When the etch step *RuO + *F → RuOF(g) (the Ru is an adatom, and takes F from the terrace) on Ru(0001) whose terrace holds 8.9 F atoms per nm² (surface unit cell of 1.01 nm²) is calculated with RPBE//r²SCAN+rVV10 (remark: not checked against measurements; its electronic state is in doubt; the initial surface has a lower form; the open-shell product is less sure), the ΔE to the separated products is 1.56 eV.

When the reaction Ru(tmm)(CO)3 → C7H5O3Ru* + H* (by C-H scission; Ru(tmm)(CO)3 = tricarbonyl(trimethylenemethane)ruthenium) at a full inhibitor layer of butanethiol (bound by BuSH → C4H9S* + ½ H2; 5.9 per nm²), less one molecule per cell, on clean Mo(110) surface (1.54 nm² surface unit cell) is calculated with rev-vdW-DF2//r²SCAN+rVV10 (remark: not checked against measurements), the energy change of reaction from isolated reactants to adsorbed products is 0.05 eV.

When the reaction O-H* + MoO2Cl2 → O-MoO2Cl* + HCl at a full inhibitor layer of ethanol (bound by EtOH + OH* → C2H5O* + H2O; 4.1 per nm²), less one molecule per cell, on amorphous TiO2 with 4.1 OH per nm² (1.46 nm² cell) is calculated with HSE06-D3(BJ)//r²SCAN+rVV10 (remark: not checked against measurements; one patch of a glass that a learned potential made), the overall reaction energy, separated reactants to separated products is 0.18 eV.

When the reaction [C4H9S]* + MoCp2H2 → H* + [C4H9S]MoH(C5H5)2 (MoCp2H2 = bis(cyclopentadienyl)dihydridomolybdenum) at a full inhibitor layer of butanethiol (bound by BuSH → C4H9S* + ½ H2; 5.6 per nm²), less one molecule per cell, on bare TiN(100) (1.78 nm² cell) is calculated with r²SCAN+rVV10 (remark: not checked against measurements; other bonds change too; the reference layer relaxed to a lower form), the energy change of reaction from isolated reactants to adsorbed products is 1.05 eV and the overall reaction energy, separated reactants to separated products is 2.19 eV.

When surface decomposition of SiH2Cl* to SiHCl* + H* on the Si termination of Mo3Si(110) is calculated with optB88-vdW//rev-vdW-DF2 (remark: not checked against measurements), the surface reaction energy ΔE, each adsorbate in its own cell is 0.20 eV.

We ran r²SCAN+rVV10//rev-vdW-DF2 on the dissociation of Ir(cyclo[C(CH2)CHCHCHCH])(COD)* into Ir(COD)* and cyclo[C(CH2)CHCHCHCH]* on the Ir(211) surface (cod: 1,5-cyclooctadiene) (remark: this method puts whole depositions too far uphill) and found that its surface reaction energy ΔE, each adsorbate in its own cell is -1.13 eV.

We ran rev-vdW-DF2 on the reaction H2* + Cl* → HCl* + H* on Rh(111) precovered with 6.0 I per nm² (1.01 nm² surface supercell) (remark: not checked against measurements) and found that its surface reaction energy ΔE, each adsorbate in its own cell is 0.30 eV.

When the reaction [C5H13O2Si]* + Ru(tmm)(CO)3 → [C5H13O2Si]Ru(tmm)(CO)2* + CO (Ru(tmm)(CO)3 = tricarbonyl(trimethylenemethane)ruthenium) at a full inhibitor layer of trimethoxy(propyl)silane (bound by Si(nPr)(OMe)3 + H* → SiC5H13O2* + CH4O; 2.8 per nm²), less one molecule per cell, on amorphous SiO2 film surface with an areal OH density of 4.1/nm² (1.45 nm² surface unit cell) is calculated with rev-vdW-DF2//r²SCAN+rVV10 (remark: not checked against measurements; one patch of a glass that a learned potential made; the slab has a lower form), the energy change of reaction from isolated reactants to adsorbed products is 1.03 eV and the overall reaction energy, separated reactants to separated products is 1.07 eV.

We ran rev-vdW-DF2 on the surface reaction between WBr5* and AlH3* giving AlH3Br* and WBr4* on tungsten (110) (remark: this method puts whole depositions too far uphill) and found that its surface reaction energy ΔE, each adsorbate in its own cell is -0.88 eV.

We ran optB88-vdW//rev-vdW-DF2 on the dissociation of adsorbed Nb(CH3NCH2) into adsorbed Nb and adsorbed CH3NCH2 on the Si-terminated NbSi2(10-12) surface (remark: this method puts whole depositions too far uphill; the surface itself rearranges) and found that its surface reaction energy ΔE, each adsorbate in its own cell is 0.29 eV.

We ran optB88-vdW//rev-vdW-DF2 on the elementary step Si3H8* → SiH3SiH2SiH2* + H* on the Si-terminated (011) surface of IrSi (axes b < a < c) (remark: not checked against measurements; an adsorbate has partly split) and found that its surface reaction energy ΔE, each adsorbate in its own cell is -1.85 eV.

We ran rev-vdW-DF2 on r²SCAN+rVV10 geometries on the reaction Al-N + H2 → Al-H + H-N of one molecule with one Al-N bond in amorphous AlN (lowest found in a search over such bonds) (remark: the same calculation in r2SCAN+rVV10 missed its lab check on reaction energies; a learned potential made the glass; the search is unsure in glasses with a metal; the attacked bond doesn't fully break) and found that its overall reaction energy from the free gas molecule and guest-free glass to the product (negative if downhill) is -0.77 eV.

When the reaction C3H7* → H* + C3H6(g) (β-hydride elimination; the group's β H atom goes to the Si atom that bore the alkyl) at the two atoms of one dimer (Si-C3H7 and Si-H) on otherwise clean Si(001)-2×1 (2.36 nm² cell) is calculated with HSE06-D3(BJ)//r²SCAN+rVV10 (remark: not checked against measurements), the reaction energy including product desorption is 1.77 eV.

When SiClCH3(a) → SiCH3(a) + Cl(a) on the Si-terminated (112) face of the tetragonal polymorph of MoSi2 is calculated with optB88-vdW//rev-vdW-DF2 (remark: not checked against measurements; the surface itself rearranges), the surface reaction energy ΔE, each adsorbate in its own cell is -0.21 eV.

When the reaction CH3C* → CH3* + C* on Al-terminated Al3Ti(110) is calculated with rev-vdW-DF2 (remark: not checked against measurements), the surface reaction energy ΔE, each adsorbate in its own cell is 0.75 eV.

When the reaction Ni(CH2CHCH2)* + H* → Ni* + CH3CHCH2* on Si-terminated NiSi2(111) is calculated with r²SCAN+rVV10//rev-vdW-DF2 (remark: this method puts whole depositions too far uphill), the surface reaction energy ΔE, each adsorbate in its own cell is 0.24 eV.

When the dissociation of adsorbed CH3CH(CH3)NCHCHNC(CH3)CH3 into adsorbed CH3CH(CH3)NCHCHNC(CH2)CH3 and H on the Al/Ni-terminated NiAl(110) surface is calculated with r²SCAN+rVV10//rev-vdW-DF2 (remark: not checked against measurements), the surface reaction energy ΔE, each adsorbate in its own cell is -0.01 eV.

We ran optB88-vdW//r²SCAN+rVV10 on the reaction O-H* + HfCp2Cl2 → O-Hf(C5H5)Cl2* + CpH (HfCp2Cl2 = dichlorobis(cyclopentadienyl)hafnium) at a full inhibitor layer of butanethiol (bound by BuSH + OH* → C4H9S* + H2O; 3.3 per nm²), less one molecule per cell, on amorphous HfO2 film surface with an areal OH density of 6.7/nm² (1.19 nm² surface unit cell) (remark: not checked against measurements; one patch of a glass that a learned potential made) and found that its energy change of reaction from isolated reactants to adsorbed products is -1.40 eV and its overall reaction energy, separated reactants to separated products is -0.98 eV.

When the reaction La-O + NH3 → La-NH2 + H-O of one molecule with one La-O bond in LaAlO3 in the amorphous state (for cleavage of one typical La–O bond of length 2.59 Å, La center bound to 7 O, departing O bound to 1 Al and 3 La, angles at O of 92°, 99° and 102° to the bond) is calculated with r²SCAN on r²SCAN+rVV10 geometries (remark: the same calculation in r2SCAN+rVV10 missed its lab check on reaction energies; a learned potential made the glass; other bonds change too; the search is unsure in glasses with a metal), the overall reaction energy from the free gas molecule and guest-free glass to the product (negative if downhill) is 1.61 eV.

When the etch step *TiBr2 + *Br → TiBr3(g) (the Ti is an adatom, and takes Br from the terrace) on Ti(0001) whose terrace holds 0.8 Br atoms per nm² (surface unit cell of 1.19 nm²) is calculated with r²SCAN+rVV10 (remark: not checked against measurements; r2SCAN+rVV10's magnetism here may be an artefact), the ΔE_reaction (product adsorbed, most stable form found) is 0.32 eV.

When the reaction Mo(NMe2)4 → C8H23MoN4* + H* (by C-H scission; Mo(NMe2)4 = tetrakis(dimethylamido)molybdenum) on clean Pt(111) surface (1.07 nm² surface unit cell) is calculated with r²SCAN+rVV10 (remark: not checked against measurements; its electronic state is in doubt), the energy change of reaction from isolated reactants to adsorbed products is -4.24 eV.

We ran r²SCAN+rVV10 on the reaction Cl* + H* → HCl(g) (recombinative desorption) at the two atoms of one dimer (Si-Cl and Si-H) on otherwise clean Si(001)-2×1 with one P atom occupying the closest equivalent top site that is not bonded to the site (surface cell area 2.36 nm²) (remark: not checked against measurements) and found that its reaction energy including product desorption is 2.95 eV.

We ran RPBE//r²SCAN+rVV10 on the reaction PH2* → PH* + H* (decomposition of an adsorbed fragment; the group's H moves to a surface As atom that is three or more bonds from its site, and its P atom bonds to a surface Ga atom that is two bonds from its site) at a threefold atom at the trench's edge and the dimer atom that it bears (Ga-PH2 and As-H) on otherwise pristine GaAs(001)-(2×4)β2 (surface cell area 2.55 nm²) (remark: not checked against measurements) and found that its energy of reaction is 0.89 eV.

When the reaction Sn (adatom) + Si (top layer) → Sn (top layer) + Si (adatom) (an adatom's exchange into the top layer) on clean Si(001)-2×1, strained by −1.5% in its plane (2.29 nm² cell) is calculated with HSE06-D3(BJ)//r²SCAN+rVV10 (remark: not checked against measurements; a bare dimer is flat rather than buckled in some state), the energy of reaction is 0.27 eV.

When the reaction CH2CCCHCHC* → CHCCCHCHC* + H* on Ni/Si-terminated NiSi(111) is calculated with RPBE//rev-vdW-DF2 (remark: not checked against measurements), the surface reaction energy ΔE, each adsorbate in its own cell is 0.17 eV.

We ran RPBE//rev-vdW-DF2 on the step WBr5* + H* → WBr4* + HBr* on the Si-terminated (112) facet of the tetragonal phase of WSi2 (remark: this method puts whole depositions too far uphill; the surface itself rearranges) and found that its surface reaction energy ΔE, each adsorbate in its own cell is 1.25 eV.

When Cl transfer from Al(N(CH3)2)3Cl* to the Al/Co-terminated CoAl(110) surface to give Al(N(CH3)2)3* and Cl* is calculated with rev-vdW-DF2 (remark: this method puts whole depositions too far uphill), the surface reaction energy ΔE, each adsorbate in its own cell is -0.56 eV.

When the reaction CH2NH2* → CH2* + NH2* on Al-terminated Al3Ta(110) is calculated with RPBE//rev-vdW-DF2 (remark: not checked against measurements), the surface reaction energy ΔE, each adsorbate in its own cell is -0.62 eV.

When the reaction ZrI4* + SiH3* → ZrI3* + SiH3I* on Si-terminated ZrSi2(021) (axes c < a < b) is calculated with optB88-vdW//rev-vdW-DF2 (remark: this method puts whole depositions too far uphill), the surface reaction energy ΔE, each adsorbate in its own cell is 0.93 eV.

We ran RPBE//rev-vdW-DF2 on the dissociation of adsorbed CH3N into adsorbed CH3 and N on the Co/Si-terminated CoSi(100) surface (remark: not checked against measurements) and found that its surface reaction energy ΔE, each adsorbate in its own cell is 0.39 eV.

We ran ωB97M-V//r²SCAN+rVV10 on the reaction [C5H9O2]* + Mo(CO)6 → [C5H9O2]Mo(CO)5* + CO at a full inhibitor layer of pivalic acid (bound by tBuCOOH + NH2* → C5H9O2* + NH3; 3.4 per nm²) on a-Si3N4 surface bearing 4.3 NH2 groups and 4.3 NH groups per nm² (1.16 nm² surface unit cell) (remark: not checked against measurements; its edge-sharing tetrahedra may be unusually reactive; one patch of a glass that a learned potential made; the slab has a lower form) and found that its energy change of reaction from isolated reactants to adsorbed products is 1.12 eV and its overall reaction energy, separated reactants to separated products is 1.17 eV.

We ran r²SCAN+rVV10 on the reaction O-H* + CoCp2 → O-Co(C5H5)* + CpH (CoCp2 = bis(cyclopentadienyl)cobalt) on amorphous Al2O3 film surface with an areal OH density of 7.2/nm² (1.11 nm² surface unit cell) (remark: not checked against measurements; its electronic state is in doubt; one patch of a glass that a learned potential made; the slab has a lower form) and found that its overall reaction energy, separated reactants to separated products is 0.87 eV and its product desorption energy is 0.92 eV.